Relaxed structures from a DFT study of the reaction Y-O + NH3 → Y-NH2 + H-O of one molecule with one Y-O bond in amorphous Y2O3

They can include metastable forms, forms that only their symmetry keeps from distorting, and reference structures, such as a clean host or a free molecule. Many lattices were held, and may come from another functional. Learned potentials proposed many of the starting structures, and made any amorphous part.

A cell of the film with the gas or its products, at a minimum along the reaction's path (3 H, 1 N, 63 O and 42 Y atoms), relaxed in r2SCAN+rVV10:
109
Lattice="11.4549 0.092 0.0889 0.0923 11.5717 -0.1249 0.0897 -0.1228 11.455" pbc="T T T"
Y 5.281 9.018 0.105
O 5.167 1.815 0.246
O 0.477 0.768 0.334
O 1.271 4.759 0.269
O 7.074 5.515 0.293
Y 3.004 6.061 0.404
Y 11.145 8.223 0.478
O 6.569 10.906 0.516
O 9.696 6.442 0.593
O 9.106 0.493 0.728
O 7.64 2.889 0.706
N 2.515 2.389 0.849
H 2.333 3.423 0.757
O 10.382 3.584 0.995
O 7.283 8.289 1.008
O 3.768 10.525 1.211
Y 5.672 3.821 1.346
H 3.37 2.321 1.424
H 1.774 2.118 1.543
O 4.255 7.651 1.497
Y 8.435 10.131 1.469
O 1.315 7.242 1.63
Y 11.331 5.381 2.049
Y 5.188 0.426 2.09
Y 9.076 2.227 2.154
O 3.761 4.857 2.172
O 10.548 9.62 2.248
Y 7.841 6.591 2.265
Y 0.253 11.545 2.295
Y 2.656 8.91 2.44
O 0.969 2.1 3.137
O 4.284 2.173 3.125
O 6.57 4.895 3.103
O 9.833 6.762 3.34
Y 4.717 6.413 3.434
O 7.227 1.704 3.457
O 1.664 10.519 3.487
O 9.945 0.745 3.725
Y 2.645 3.634 3.709
O 7.946 9.94 3.717
O 4.963 10.939 3.827
O 9.564 3.731 3.903
O 6.545 7.458 4.004
O 0.838 5.148 4.057
O 3.404 8.112 4.342
Y 9.916 8.845 4.333
Y 7.414 3.653 4.675
Y 5.928 9.331 4.833
Y 8.104 0.268 4.909
Y 11.083 2.324 4.894
O 3.642 5.287 4.907
Y 4.523 1.209 5.15
Y 10.276 5.594 5.239
Y 1.928 6.688 5.533
O 0.369 8.53 5.451
Y 1.812 10.231 5.638
O 2.879 2.75 5.807
O 5.812 2.873 5.935
O 9.233 7.461 5.915
O 0.449 0.498 6.077
O 6.428 11.537 6.188
O 8.412 4.839 6.303
O 9.199 10.328 6.293
O 8.777 1.838 6.529
O 3.191 0.163 6.562
O 11.339 3.382 6.757
Y 4.162 4.31 6.81
O 11.54 6.265 7.011
O 5.926 8.814 7.077
Y 7.569 6.785 7.154
O 2.894 9.022 7.345
O 2.825 5.989 7.392
Y 1.671 1.816 7.509
Y 10.265 0.298 7.561
O 5.637 5.814 7.611
Y 10.573 8.246 7.559
Y 6.758 1.888 7.706
Y 9.537 3.755 7.945
Y 7.571 10.211 7.863
Y 4.314 10.806 8.07
Y 4.368 7.484 8.301
O 11.517 10.136 8.39
O 5.192 3.22 8.533
O 8.518 8.354 8.455
Y 1.108 5.493 8.838
O 6.038 0.225 9.035
O 11.304 1.432 9.144
O 2.118 3.406 9.073
O 8.315 5.665 9.069
O 8.752 -0.016 9.229
O 2.918 0.697 9.303
Y 1.731 8.806 9.267
O 7.874 2.953 9.355
Y 6.233 4.981 9.625
O 11.499 7.501 9.588
O 10.767 4.28 9.663
O 2.777 6.909 9.879
O 6.006 7.443 9.922
O 3.857 9.623 9.904
Y 3.949 2.546 10.09
Y 10.675 11.138 10.442
Y 8.282 7.463 10.491
Y 0.509 2.736 10.736
Y 7.339 0.972 10.844
O 4.592 4.449 11.004
Y 8.994 4.333 11.069
O 9.56 9.255 11.083
Y 2.667 11.285 11.116
O 1.125 9.698 11.176

A cell of the film after the reaction (3 H, 1 N, 63 O and 42 Y atoms), relaxed in r2SCAN+rVV10:
109
Lattice="11.4549 0.092 0.0889 0.0923 11.5717 -0.1249 0.0897 -0.1228 11.455" pbc="T T T"
Y 5.246 9.027 0.101
O 5.265 1.889 0.215
O 0.369 0.72 0.292
O 7.069 5.526 0.301
Y 3.071 6.071 0.401
O 1.414 4.553 0.522
Y 11.086 8.195 0.487
O 9.672 6.421 0.641
O 6.475 10.927 0.561
N 2.567 2.011 0.691
O 7.687 2.922 0.736
O 9.043 0.48 0.75
H 1.996 3.792 0.766
O 10.415 3.588 0.995
O 7.235 8.294 1.031
O 3.649 10.427 1.13
H 3.374 2.409 1.179
Y 5.702 3.826 1.376
H 1.868 1.96 1.453
O 4.218 7.646 1.487
Y 8.359 10.148 1.502
O 1.267 7.146 1.562
Y 4.895 0.449 1.956
Y 9.113 2.237 2.167
O 3.795 4.876 2.175
Y 11.259 5.347 2.186
Y 7.84 6.606 2.284
O 10.536 9.628 2.252
Y 0.171 -0.013 2.408
Y 2.56 8.859 2.388
O 1.006 2.154 3.138
O 4.361 2.247 3.143
O 6.591 4.935 3.13
Y 4.728 6.449 3.439
O 9.839 6.762 3.375
O 1.695 10.536 3.44
O 7.356 1.81 3.545
Y 2.686 3.652 3.704
O 7.971 9.966 3.748
O 5.035 11.001 3.744
O 10.005 0.77 3.752
O 9.656 3.807 3.878
O 6.543 7.509 4.009
O 0.873 5.194 4.096
O 3.364 8.144 4.301
Y 9.913 8.85 4.343
Y 7.469 3.698 4.692
Y 5.953 9.399 4.816
Y 8.152 0.305 4.923
Y 11.141 2.358 4.901
O 3.674 5.319 4.91
Y 4.607 1.235 5.12
Y 10.326 5.603 5.312
O 0.362 8.576 5.431
Y 1.973 6.74 5.556
Y 1.849 10.234 5.584
O 2.92 2.751 5.808
O 9.236 7.459 5.939
O 5.871 2.9 5.951
O 0.49 0.522 6.092
O 6.463 11.549 6.169
O 9.219 10.313 6.313
O 8.472 4.831 6.357
O 3.255 0.13 6.493
O 8.823 1.839 6.572
O 11.361 3.491 6.742
Y 4.208 4.311 6.795
O 0.14 6.257 6.918
O 5.872 8.869 7.092
Y 7.59 6.762 7.184
O 2.838 8.96 7.306
O 2.855 5.96 7.394
Y 1.728 1.807 7.503
Y 10.292 0.28 7.561
O 5.658 5.813 7.63
Y 10.554 8.276 7.565
Y 6.763 1.878 7.73
Y 7.567 10.215 7.866
Y 9.564 3.703 7.983
Y 4.324 10.763 8.031
Y 4.361 7.473 8.317
O 11.493 10.133 8.44
O 5.174 3.195 8.536
O 8.495 8.353 8.475
Y 1.096 5.466 8.762
O 6.027 0.199 9.032
O 11.29 1.468 9.103
O 2.093 3.394 9.115
O 8.318 5.657 9.095
O 8.741 -0.002 9.222
O 2.914 0.674 9.232
Y 1.697 8.748 9.26
O 7.858 2.954 9.381
Y 6.239 4.928 9.631
O 11.459 7.462 9.594
O 10.801 4.287 9.7
O 3.835 9.557 9.845
O 2.729 6.846 9.882
O 5.975 7.427 9.945
Y 3.926 2.52 10.122
Y 8.224 7.448 10.511
Y 10.592 11.075 10.451
Y 0.506 2.644 10.722
Y 7.329 0.992 10.88
O 4.59 4.444 11.007
Y 2.568 11.242 11.029
Y 9.012 4.347 11.095
O 9.487 9.237 11.111
O 1.06 9.637 11.164

A cell of the film after the gas was taken out (63 O and 42 Y atoms), relaxed in r2SCAN+rVV10:
105
Lattice="11.4549 0.092 0.0889 0.0923 11.5717 -0.1249 0.0897 -0.1228 11.455" pbc="T T T"
Y 5.304 8.961 0.127
O 0.794 0.899 0.305
O 7.145 5.588 0.262
O 4.24 1.559 0.367
O 1.3 4.566 0.401
Y 2.945 5.971 0.428
Y 11.154 8.245 0.488
O 6.602 10.999 0.539
O 9.735 6.441 0.562
O 9.251 0.545 0.705
O 7.332 2.728 0.704
O 10.251 3.55 0.981
O 7.319 8.333 1
O 3.832 10.362 1.22
Y 5.392 3.627 1.544
O 4.228 7.575 1.471
Y 8.495 10.171 1.465
O 1.277 7.163 1.592
Y 11.289 5.335 2.04
Y 5.088 0.374 2.082
Y 8.929 2.235 2.164
O 3.676 4.848 2.23
Y 7.81 6.58 2.232
O 10.584 9.645 2.243
Y 0.259 0.135 2.375
Y 2.593 8.87 2.37
O 6.5 4.871 3.062
O 0.96 2.124 3.218
O 4.36 2.241 3.163
O 9.8 6.78 3.32
Y 4.674 6.422 3.432
O 1.698 10.553 3.406
O 7.197 1.74 3.559
O 9.919 0.786 3.652
Y 2.591 3.599 3.718
O 7.969 9.964 3.716
O 9.517 3.763 3.873
O 6.514 7.467 3.944
O 4.965 10.947 3.854
O 0.801 5.158 4.061
O 3.312 8.107 4.3
Y 9.937 8.859 4.304
Y 7.38 3.706 4.683
Y 5.998 9.349 4.807
Y 8.139 0.288 4.929
Y 11.014 2.335 4.906
O 3.625 5.289 4.922
Y 4.589 1.246 5.158
Y 10.245 5.627 5.214
O 0.375 8.554 5.434
Y 1.905 6.683 5.502
Y 1.875 10.23 5.555
O 2.924 2.753 5.834
O 9.211 7.487 5.905
O 0.461 0.486 6.049
O 5.828 2.929 5.988
O 6.363 0.005 6.336
O 8.429 4.836 6.315
O 9.223 10.328 6.3
O 3.222 0.158 6.501
O 8.828 1.833 6.532
O 11.376 3.373 6.762
Y 4.164 4.343 6.821
O 11.509 6.277 6.99
O 5.95 8.835 7.057
Y 7.585 6.76 7.193
O 2.916 9.059 7.34
O 2.81 6.031 7.38
Y 1.691 1.8 7.472
Y 10.593 8.279 7.54
Y 10.308 0.283 7.571
O 5.624 5.849 7.62
Y 6.785 1.929 7.724
Y 9.582 3.742 7.942
Y 7.607 10.194 7.858
Y 4.358 10.823 8.011
Y 4.367 7.525 8.277
O 11.566 10.145 8.419
O 8.546 8.331 8.464
O 5.246 3.27 8.602
Y 1.087 5.522 8.784
O 6.113 0.229 9.048
O 2.089 3.443 9.048
O 8.27 5.615 9.081
O 8.941 11.449 9.126
O 2.958 0.717 9.21
O 11.308 1.434 9.157
Y 1.775 8.823 9.295
O 8.031 2.81 9.373
O 11.528 7.524 9.568
O 10.757 4.332 9.672
Y 6.152 5.11 9.734
O 2.803 6.879 9.896
O 6.022 7.433 9.918
O 3.947 9.618 9.864
Y 3.858 2.624 10.04
Y 10.838 11.158 10.445
Y 8.346 7.454 10.506
Y 7.506 0.875 10.752
Y 0.473 2.78 10.774
Y 8.922 4.288 11.023
O 4.603 4.383 11.114
O 9.594 9.289 11.081
Y 2.899 11.327 11.096
O 1.181 9.725 11.205

A cell of the film with the gas or its products, at a minimum along the reaction's path (3 H, 1 N, 63 O and 42 Y atoms), relaxed in r2SCAN+rVV10:
109
Lattice="11.4605 0.2655 0.0945 0.2655 11.884 0.126 0.0944 0.126 11.3829" pbc="T T T"
O 10.35 7.689 0.235
O 4.587 9.049 0.175
O 10.397 11.157 0.329
O 9.979 2.22 0.406
O 10.574 4.822 0.427
O 7.392 8.81 0.589
O 1.366 1.889 0.708
O 7.296 3.093 0.674
O 1.626 7.531 0.739
Y 3.732 7.086 0.786
O 7.768 5.79 0.997
Y 2.797 0.32 1.198
Y 6.054 1.402 1.242
Y 0.253 9.371 1.18
Y 3.054 3.639 1.27
O 4.712 5.145 1.338
Y 0.32 5.866 1.543
O 7.187 11.287 1.718
Y 11.022 0.987 1.882
Y 9.099 3.877 1.872
Y 5.7 9.629 1.986
O 4.047 1.905 2.144
Y 8.819 7.632 2.079
O 1.476 10.83 2.069
O 1.63 4.497 2.698
O 4.896 7.687 2.741
O 10.925 8.35 2.839
Y 6.232 5.563 2.919
O 10.065 5.712 2.92
O 4.244 11.104 2.901
H 1.176 7.524 3.205
O 6.543 1.411 3.411
O 10.206 2.532 3.436
O 10.154 11.437 3.421
O 8.321 9.273 3.522
O 1.096 0.974 3.589
H 1.694 5.964 3.622
O 7.791 4.191 3.673
Y 7.92 11.398 3.85
O 7.695 6.84 3.882
N 1.671 6.968 3.914
Y 2.351 10.879 4.171
Y 4.428 1.367 4.301
Y 0.861 3.147 4.252
O 4.882 5.345 4.538
Y 10.407 9.45 4.616
H 1.009 7.053 4.699
Y 3.886 7.288 4.722
Y 9.215 5.496 4.931
Y 10.573 0.837 4.984
Y 7.535 2.572 5.048
O 2.785 2.75 5.217
O 6.391 10.528 5.234
Y 7.281 8.373 5.343
O 0.46 10.584 5.411
O 2.989 9.224 5.587
O 8.479 0.672 5.66
O 3.538 11.949 5.747
O 5.587 2.544 5.784
O 11.288 4.935 5.831
O 0.228 1.889 6.151
Y 4.174 4.129 6.175
O 5.33 8.023 6.234
O 11.312 8.122 6.259
O 8.879 9.712 6.276
O 2.949 6.051 6.441
O 8.698 3.862 6.46
O 8.364 6.8 6.654
Y 4.794 10.35 6.658
Y 1.325 9.422 7.049
Y 2.126 1.349 7.112
Y 0.871 6.055 7.122
Y 10.722 3.546 7.585
Y 8.005 11.375 7.594
Y 7.398 4.971 7.897
O 5.147 5.157 7.926
Y 9.535 8.355 7.858
Y 4.234 7.18 7.968
O 5.915 11.848 7.968
O 3.551 2.651 8.121
O 2.247 11.16 8.2
O 2.098 7.695 8.399
O 1.115 4.28 8.457
O 4.851 9.186 8.685
O 11.147 9.722 8.71
O 0.2 1.666 8.939
O 10.79 6.863 8.905
O 9.066 0.343 9.046
O 7.996 9.576 9.145
O 6.798 3.299 9.223
Y 5.218 1.627 9.266
O 9.45 4.169 9.318
Y 3.245 4.458 9.356
O 7.408 6.412 9.585
Y 11.492 11.709 9.673
Y 3.511 10.366 9.937
Y 0.681 7.918 10.007
Y 6.413 8.341 10.137
Y 8.521 2.279 10.187
O 4.609 6.568 10.206
Y 9.418 6.112 10.513
O 6.886 0.81 10.624
Y 0.348 3.201 10.584
O 3.981 0.287 10.727
O 1.481 9.985 10.655
O 4.466 3.315 10.775
Y 6.199 4.812 10.972
O 1.971 4.849 11.14
Y 8.387 10.885 11.123

A cell of the film with the gas or its products, at a minimum along the reaction's path (3 H, 1 N, 63 O and 42 Y atoms), relaxed in r2SCAN+rVV10:
109
Lattice="11.4605 0.2655 0.0945 0.2655 11.884 0.126 0.0944 0.126 11.3829" pbc="T T T"
O 10.213 7.854 0.169
O 4.502 9.017 0.15
O 10.339 11.199 0.331
O 9.999 2.256 0.439
O 7.299 8.93 0.42
O 10.6 4.952 0.563
O 7.334 3.155 0.704
O 1.543 7.541 0.701
O 1.353 1.94 0.796
Y 3.688 7.08 0.807
O 7.809 5.897 1.049
Y 3.135 3.613 1.219
Y 2.759 0.332 1.257
Y 6.086 1.45 1.273
Y 11.594 9.635 1.292
O 4.764 5.15 1.385
O 7.235 11.375 1.651
Y 0.302 5.975 1.803
Y 10.962 0.917 1.871
Y 9.178 3.823 1.94
Y 8.591 7.847 1.908
Y 5.699 9.687 1.951
O 1.468 10.753 2.094
O 4.062 1.896 2.162
O 4.956 7.685 2.718
O 1.91 4.539 2.837
O 10.668 8.161 2.783
Y 6.309 5.633 2.945
H 1.677 7.92 2.976
O 4.26 11.126 2.965
O 10.607 5.005 3.302
H 2.164 5.384 3.289
O 7.508 9.285 3.278
O 9.98 2.236 3.428
O 10.136 11.161 3.4
O 6.531 1.359 3.458
N 1.852 7.093 3.549
O 1.021 0.948 3.582
O 7.835 4.223 3.696
O 8.01 6.864 3.841
Y 7.903 11.346 3.845
Y 2.373 10.869 4.2
Y 4.411 1.406 4.327
Y 0.698 3.159 4.263
H 1.179 7.134 4.324
O 5.018 5.442 4.616
Y 10.56 9.278 4.65
Y 3.881 7.324 4.686
Y 10.562 0.703 4.978
Y 7.574 2.559 5.03
Y 9.287 5.467 5.004
O 2.708 2.793 5.218
Y 7.242 8.348 5.306
O 0.497 10.481 5.395
O 3.02 9.241 5.63
O 6.554 10.62 5.571
O 8.489 0.65 5.653
O 5.594 2.609 5.754
O 3.526 11.984 5.77
O 11.294 4.869 5.98
O 0.156 1.834 6.135
Y 4.142 4.16 6.144
O 8.954 9.616 6.073
O 5.332 8.058 6.25
O 11.353 8.059 6.295
O 2.918 6.093 6.374
O 8.678 3.862 6.513
O 8.315 6.795 6.674
Y 4.776 10.384 6.724
Y 2.096 1.384 7.128
Y 1.351 9.402 7.092
Y 0.873 6.031 7.162
Y 7.904 11.338 7.47
Y 10.709 3.495 7.643
Y 9.52 8.352 7.827
Y 7.308 5.023 7.854
O 5.083 5.186 7.909
Y 4.179 7.203 7.934
O 3.556 2.676 8.113
O 5.873 11.874 8.051
O 2.209 11.173 8.212
O 2.069 7.669 8.433
O 1.134 4.273 8.516
O 4.746 9.209 8.69
O 11.114 9.74 8.67
O 10.752 6.87 8.911
O 9.012 0.358 9.032
O 0.241 1.673 8.976
O 7.929 9.564 8.988
O 6.824 3.374 9.241
Y 5.206 1.655 9.292
Y 3.248 4.478 9.363
O 9.596 4.146 9.458
O 7.402 6.396 9.605
Y 11.45 11.724 9.65
Y 0.624 7.927 10.029
Y 3.439 10.38 9.994
Y 6.339 8.347 10.054
Y 8.521 2.319 10.207
O 4.595 6.562 10.213
Y 9.425 6.127 10.544
O 6.851 0.9 10.624
Y 0.328 3.28 10.636
O 1.382 10.007 10.677
O 3.926 0.304 10.778
O 4.502 3.339 10.785
Y 6.219 4.848 10.991
Y 8.335 10.965 11.003
O 2.017 4.838 11.176

A cell of the film after the reaction (3 H, 1 N, 63 O and 42 Y atoms), relaxed in r2SCAN+rVV10:
109
Lattice="11.4605 0.2655 0.0945 0.2655 11.884 0.126 0.0944 0.126 11.3829" pbc="T T T"
O 10.346 11.281 0.323
O 7.237 8.9 0.398
O 10.031 2.343 0.471
O 10.647 5.086 0.602
O 1.477 7.512 0.644
O 7.352 3.116 0.709
O 1.38 1.962 0.813
Y 3.642 7.036 0.763
O 7.811 5.853 1.056
Y 2.756 0.307 1.233
Y 3.176 3.576 1.221
Y 6.112 1.402 1.26
O 4.786 5.141 1.331
Y 11.54 9.64 1.272
O 7.257 11.329 1.634
Y 10.953 0.934 1.872
Y 9.188 3.869 1.937
Y 8.56 7.83 1.885
Y 5.682 9.653 1.923
Y 0.438 5.982 1.969
O 1.455 10.75 2.078
O 4.088 1.851 2.154
O 4.98 7.65 2.7
O 10.613 8.1 2.729
Y 6.269 5.614 2.933
O 4.25 11.094 2.939
O 2.054 4.556 2.961
H 1.67 8.331 3.062
O 10.683 4.931 3.346
O 7.494 9.252 3.254
O 6.55 1.312 3.447
O 9.904 2.194 3.444
O 10.157 11.112 3.37
H 2.824 4.847 3.501
N 1.819 7.401 3.465
O 0.996 0.941 3.59
O 7.827 4.231 3.698
O 7.997 6.831 3.844
Y 7.927 11.304 3.824
Y 2.377 10.852 4.183
Y 4.453 1.385 4.314
Y 0.716 3.137 4.306
O 4.67 5.27 4.336
H 1.272 7.381 4.339
Y 3.835 7.303 4.629
Y 10.584 9.23 4.615
Y 10.569 0.669 4.979
Y 7.629 2.526 4.989
Y 9.301 5.448 5.018
O 2.715 2.755 5.239
Y 7.255 8.331 5.288
O 0.506 10.446 5.363
O 8.498 0.608 5.643
O 3.036 9.234 5.637
O 6.566 10.583 5.552
O 5.635 2.629 5.706
O 3.547 11.967 5.75
O 11.307 4.846 6.017
O 8.981 9.591 6.031
Y 4.152 4.13 6.138
O 0.159 1.801 6.164
O 5.33 7.971 6.168
O 11.369 8.031 6.279
O 2.918 6.078 6.36
O 8.7 3.834 6.505
O 8.329 6.768 6.672
Y 4.788 10.361 6.693
Y 2.134 1.368 7.106
Y 1.351 9.397 7.08
Y 0.882 6.022 7.179
Y 7.911 11.324 7.461
Y 10.719 3.482 7.678
Y 9.529 8.35 7.809
Y 7.356 4.986 7.879
O 5.131 5.181 7.853
Y 4.174 7.183 7.891
O 5.874 11.869 8.012
O 3.583 2.668 8.103
O 2.189 11.182 8.204
O 2.067 7.683 8.426
O 1.159 4.282 8.562
O 4.742 9.189 8.646
O 11.106 9.756 8.628
O 10.753 6.863 8.901
O 9.017 0.337 9.009
O 0.189 1.709 9.044
O 7.911 9.539 8.954
O 6.846 3.332 9.246
Y 5.229 1.623 9.289
Y 3.288 4.47 9.378
O 9.568 4.179 9.471
O 7.399 6.377 9.623
Y 11.456 11.736 9.63
Y 0.594 7.946 10.016
Y 6.318 8.319 10.025
Y 3.423 10.347 9.971
Y 8.559 2.292 10.223
O 4.566 6.52 10.165
O 6.883 0.857 10.611
Y 9.432 6.174 10.552
Y 0.345 3.342 10.678
O 1.363 10.017 10.67
O 3.93 0.262 10.757
O 4.526 3.297 10.786
Y 6.256 4.812 10.995
Y 8.364 10.902 10.986
O 2.084 4.844 11.221
O 10.163 8.209 11.421
O 4.55 9.096 11.508

A cell of the film after the gas was taken out (63 O and 42 Y atoms), relaxed in r2SCAN+rVV10:
105
Lattice="11.4605 0.2655 0.0945 0.2655 11.884 0.126 0.0944 0.126 11.3829" pbc="T T T"
O 4.579 9.03 0.138
O 10.323 7.775 0.271
O 10.4 11.176 0.343
O 10.002 2.269 0.425
O 10.646 4.907 0.513
O 7.357 8.778 0.625
O 1.379 1.966 0.748
O 7.311 3.078 0.695
Y 3.715 7.051 0.726
O 1.627 7.546 0.716
O 7.788 5.775 1.01
Y 2.798 0.363 1.142
Y 0.264 9.371 1.209
Y 6.066 1.389 1.252
Y 3.045 3.676 1.309
O 4.735 5.143 1.309
Y 0.353 5.975 1.726
O 7.176 11.249 1.734
Y 11.032 1.009 1.888
Y 9.121 3.902 1.888
Y 5.631 9.621 1.99
O 1.473 10.896 2.02
O 4.063 1.924 2.135
Y 8.816 7.615 2.091
O 4.778 7.677 2.705
O 1.719 4.65 2.8
Y 6.215 5.535 2.918
O 11.124 8.279 2.92
O 4.205 11.134 2.851
O 10.026 5.744 2.975
O 6.551 1.378 3.418
O 10.208 2.564 3.449
O 10.182 11.432 3.412
O 1.078 1.002 3.599
O 8.445 9.232 3.555
O 7.778 4.182 3.688
Y 7.942 11.359 3.845
O 7.631 6.841 3.868
Y 2.313 10.899 4.129
Y 4.423 1.344 4.279
Y 0.865 3.198 4.264
O 4.849 5.333 4.516
Y 10.457 9.407 4.631
Y 3.795 7.241 4.676
Y 10.569 0.855 4.982
Y 9.18 5.487 4.962
Y 7.525 2.553 5.056
O 6.298 10.437 5.053
O 2.772 2.722 5.214
Y 7.261 8.36 5.326
O 0.449 10.61 5.427
O 2.901 9.165 5.472
O 8.466 0.65 5.655
O 3.527 11.915 5.723
O 5.566 2.539 5.758
O 11.247 4.929 5.849
O 5.249 7.976 6.129
O 0.226 1.9 6.16
Y 4.15 4.113 6.15
O 11.27 8.143 6.316
O 8.828 9.713 6.294
O 2.895 6.059 6.359
O 8.677 3.848 6.497
Y 4.789 10.33 6.591
O 8.325 6.798 6.66
Y 1.306 9.426 7.042
Y 2.124 1.335 7.112
Y 0.84 6.073 7.092
Y 10.735 3.54 7.616
Y 8.051 11.383 7.637
Y 7.369 4.981 7.898
O 5.128 5.153 7.881
Y 4.21 7.17 7.928
Y 9.522 8.359 7.872
O 5.938 11.828 7.897
O 3.571 2.627 8.109
O 2.259 11.139 8.18
O 1.136 4.305 8.447
O 2.096 7.704 8.387
O 4.872 9.16 8.624
O 11.139 9.736 8.718
O 10.779 6.87 8.926
O 9.104 0.382 9.047
O 0.267 1.675 8.963
O 6.824 3.299 9.228
O 8.005 9.587 9.189
Y 5.234 1.603 9.253
O 9.537 4.152 9.407
Y 3.275 4.431 9.363
O 7.435 6.397 9.6
Y 11.509 11.719 9.69
Y 3.511 10.333 9.905
Y 0.676 7.919 10.017
Y 6.412 8.324 10.138
Y 8.542 2.275 10.218
O 4.631 6.551 10.158
O 6.899 0.783 10.628
Y 0.352 3.27 10.605
Y 9.449 6.12 10.554
O 3.971 0.268 10.669
O 1.484 9.986 10.658
O 4.494 3.282 10.781
Y 6.225 4.788 10.984
O 2.042 4.871 11.136
Y 8.395 10.851 11.164

A cell of the film with the gas or its products, at a minimum along the reaction's path (3 H, 1 N, 63 O and 42 Y atoms), relaxed in r2SCAN+rVV10:
109
Lattice="11.4473 -0.6291 -0.2426 -0.6372 11.466 -0.0217 -0.2428 -0.0227 11.6724" pbc="T T T"
O 9.517 6.149 -0.114
Y 2.082 6.43 -0.05
O 3.129 10.69 -0.101
N -0.019 2.185 0.048
O 8.99 3.233 0.053
H 10.708 0.899 0.232
O 6.73 1.131 0.205
O 9.407 -0.004 0.586
O 2.47 4.178 0.586
Y 4.682 4.68 0.582
O 5.431 9.778 0.717
O 8.04 8.883 0.803
O 3.985 6.971 0.92
Y 1.156 10.491 0.919
Y 8.243 4.973 1.156
Y 0.21 4.379 1.267
Y 6.209 7.799 1.261
O 10.756 8.674 1.266
Y 5.248 0.096 1.548
Y 8.517 1.743 1.598
Y 2.695 2.241 1.768
O 1.001 6.315 1.785
O 6.263 5.54 1.879
O 4.698 2.962 2.029
Y 9.245 10.065 2.213
O 0.7 0.381 2.427
O 10.224 3.029 2.438
O 1.793 9.002 2.608
O 3.394 0.357 2.851
Y -0.241 7.656 2.904
O 1.424 3.406 3.007
O 9.146 6.028 2.957
O 7.673 3.188 3.149
Y 3.414 7.527 3.144
O 5.534 8.093 3.291
O 9.311 0.56 3.427
O 6.186 0.135 3.577
Y 5.715 4.175 3.665
Y -0.081 2.029 3.843
O 8.075 9.267 3.966
O 3.8 5.542 4.109
Y 1.055 10.548 4.087
Y 9.703 4.194 4.239
O 0.287 6.203 4.644
O -0.525 9.122 4.569
Y 7.992 7.145 4.667
Y 4.344 0.885 4.84
Y 7.68 1.414 4.762
Y 5.942 9.643 4.788
Y 1.889 4.553 4.913
O 6.549 5.547 5.11
O 3.725 8.404 5.213
O 0.353 0.512 5.317
O 5.741 2.583 5.432
O -0.055 3.534 5.493
Y 9.451 10.144 5.621
O 2.854 2.416 5.667
O 2.198 11.049 5.801
O 8.741 2.898 5.895
O 9.164 5.578 5.872
Y 4.752 6.561 6.071
O 8.214 -0.255 6.213
O 6.504 8.078 6.308
O 9.257 8.136 6.348
O 4.806 10.988 6.267
Y -0.431 7.421 6.359
O 2.912 5.166 6.784
Y 7.54 4.516 6.923
Y 3.261 9.526 7.044
Y 1.592 0.949 7.175
Y 4.251 3.229 7.207
Y 10.532 3.081 7.264
O 1.329 8.293 7.355
O 5.487 4.942 7.545
O 10.637 10.398 7.639
Y 6.789 0.154 7.916
O -0.021 5.684 7.952
Y 8.003 8.066 8.046
O 4.07 7.593 8.197
Y 2.139 6.451 8.356
O 2.114 10.893 8.543
O 5.69 1.924 8.624
O 2.898 2.266 8.59
O 8.797 3.583 8.628
O 7.669 6.069 8.658
O 0.126 2.267 8.758
Y 0.44 9.475 9.046
O 10.123 7.474 9.067
Y 10.334 -0.12 9.39
Y 5.534 6.001 9.439
O 4.981 10.526 9.416
O 8.269 0.715 9.473
Y 9.836 5.342 9.555
O 8.242 9.578 9.602
Y 3.933 0.706 9.858
O 3.249 5.257 10.021
Y 7.325 2.637 10.125
Y 1.764 3.375 10.119
O 1.833 8.071 10.224
Y 3.948 8.925 10.576
H 10.73 2.052 10.716
O 0.224 5.03 10.732
O 5.811 7.744 10.658
O -0.423 10.567 10.794
O 6.145 4.422 10.916
Y 9.407 8.273 11.11
Y 6.838 10.538 11.065
O 2.478 1.639 11.302
H 0.563 1.621 11.413
